DFT results

Formula, System, Method, Remark, E_CBM - E(0/1−) [eV]
NZP-type SrZr₄(PO₄)₆, Tb atom occupying a Sr lattice site (Tb_Sr), HSE06, 4f levels left out, 0.60